Nb3NiAl3Ge2 in P-62m
functional: DFT-r2SCAN
reflectivity at 450 nm: 52 %
reflectivity at 550 nm: 49 %
reflectivity at 633 nm: 51 %
reflectivity at 650 nm: 55 %

La-Y-Ru-Pd compound LaYRuPd in F-43m
functional: DFT-r2SCAN
orbital-resolved DOS at EF for La 5d (eV⁻¹ per La atom): 0.41
orbital-resolved DOS at EF for La 4f (eV⁻¹ per La atom): 0.042
orbital-resolved DOS at EF for Y 4d (eV⁻¹ per Y atom): 0.42
orbital-resolved DOS at EF for Ru 4d (eV⁻¹ per Ru atom): 0.66
orbital-resolved DOS at EF for Pd 4d (eV⁻¹ per Pd atom): 0.31

Gd-Y-Rh-Ga compound GdYRh2Ga in Imm2
functional: DFT-r2SCAN
average volume of gadolinium atoms by Bader partitioning: 18.0 Å^3
average volume of yttrium atoms by Bader partitioning: 15.7 Å^3
average volume of rhodium atoms by Bader partitioning: 24.2 Å^3
average volume of gallium atoms by Bader partitioning: 18.5 Å^3

La2Pd3Ge3 in Pmmn
functional: DFT-r2SCAN
absorption cross section per unit volume of a small sphere in water from 400 to 700 nm: 20 μm²/μm³
absorption cross section per unit volume of a small sphere in water from 700 to 1350 nm: 8.4 μm²/μm³

Hf2NbGe in P4/mmm
functional: DFT-r2SCAN
reflectivity at 450 nm: 50 %
reflectivity at 550 nm: 49 %
reflectivity at 633 nm: 52 %
reflectivity at 650 nm: 53 %

Mg-Pd-In compound Mg8Pd2In in C2/m
functional: DFT-r2SCAN
real part ε1 of the complex permittivity for 633 nm light: -23
Im(ε) at 633 nm: 21

Li4ThSe4 (lithium thorium selenide) in C2/m
functional: r²SCAN + spin-orbit coupling
valence-band spin splitting Δv: 0.00 meV
k-linear spin-splitting coefficient of the valence band: 0.00 eV Å
spin-orbit-induced spin splitting in the conduction band: 0.00 meV
CB spin-splitting coefficient α: 0.00 eV Å

ZnC (zinc carbide) in P6_3/mmc
functional: r²SCAN+rVV10
absorption cross section per unit volume of a small sphere in water from 400 to 700 nm: 16 μm²/μm³
absorption cross section per unit volume of a small sphere in water from 700 to 1350 nm: 3.7 μm²/μm³

Hf2ON2 in P1
functional: r²SCAN + spin-orbit coupling
valence-band spin splitting Δv: 13 meV
k-linear spin-splitting coefficient of the valence band: 0.13 eV Å
spin-orbit-induced spin splitting in the conduction band: 0.00 meV
CB spin-splitting coefficient α: 0.07 eV Å

PaRhSbH in P3m1
functional: DFT-HSE06
computed band gap: 0.55 eV

MnTa2Te4 (manganese tantalum telluride) in C2/m
functional: DFT-r2SCAN
shear modulus μ: 30.4 GPa
Young's modulus (Y): 78.7 GPa
transverse contraction ratio: 0.29
ρ: 8.85 g cm⁻³
bulk modulus B: 62.5 GPa
AU: 1.2

La-Ru-Al compound La2RuAl3 in R-3m
functional: DFT-r2SCAN
position of the reflectivity dip: 440 nm
reflectance at the local minimum of the reflection spectrum: 53 %

Ca-Au-In compound Ca8Au2In in C2/m
functional: DFT-r2SCAN
real part ε1 of the complex permittivity for 633 nm light: -8.0
Im(ε) at 633 nm: 9.9

V-Fe-Pd compound VFePd4 in Pmmm
functional: DFT-r2SCAN
average volume of vanadium atoms by Bader partitioning: 10.1 Å^3
average volume of iron atoms by Bader partitioning: 11.0 Å^3
average volume of palladium atoms by Bader partitioning: 16.2 Å^3

AcSbOSe2 in P4/nmm
functional: r²SCAN+rVV10
dNN(Ac–O): 2.46 Å
dNN(Sb–Se): 2.53 Å

CaRhCuSi2 in I-4m2
functional: DFT-r2SCAN
electric field gradient Vzz at Ca: -0.46 ×10²¹ V/m²
ηQ(Ca): 0.00
magnitude of e²qQ/h at the Ca site: 0.457 MHz
highest nuclear quadrupole resonance frequency of calcium: 0.098 MHz
electric field gradient Vzz at Rh: -4.19 ×10²¹ V/m²
ηQ(Rh): 0.00